First-principles data

Ru2Al3 (I4/mmm), 0.2 at.% excess Ru / RPBE + transition-state theory with r²SCAN vibrations (remark: the same calculation in r2SCAN missed its lab check on diffusion in compounds; a lower path may exist; uses lower magnetic states in which it wasn't relaxed) / Arrhenius activation energy of the c-axis mass-transport diffusion coefficient of Ru (not the tracer coefficient) at 300 °C: 3.12 eV / log10 D_Ru (cm²/s) at 100 °C, ∥ c, net transport, not tracer: -43.8 / log10 D_Ru (cm²/s) at 300 °C, ∥ c, net transport, not tracer: -29.0 / log10 D_Ru (cm²/s) at 400 °C, ∥ c, net transport, not tracer: -25.0